First-principles data

[PET-OMAD-S (machine-learned potential)] hexagonal hafnium gold zinc carbide Hf₄AuZnC₂ in P-6m2, #187, neutral antisite Zn on the Hf sublattice (Zn(Hf)) (site 1 of 2), 32-atom cell, from the pure elements: formation energy = 2.7 eV
[HSE06] AlB2-type YB2 in P6/mmm, Se substituting for B, 1 in 36: density of states within about 0.4 eV of the Fermi level = 0.243 states/eV per atom